Calculated properties

Crystal; Symmetry; Method; Result
LaNi₂Si; R3̄m, rhombohedral; r2SCAN; "ħω_p 5.0 eV; ⟨v_F²⟩^(1/2) 0.56 ×10⁶ m/s; density of states at the Fermi level for both spins 0.53 per eV per atom; EPC constant λ 0.36; transport electron-phonon coupling constant 0.35; phonon energy ħω where cumulative λ_tr(ω) reaches λ_tr/2 16 meV"
CaCl2-type CaBr2; Pnnm; HSE06; "electronic contribution to the dielectric constant 3.01; refraction index 1.74; birefringence Δn 0.016; normal-incidence reflectivity from ε_∞ 0.072; optical polarizability 9.23 Å³ per formula unit"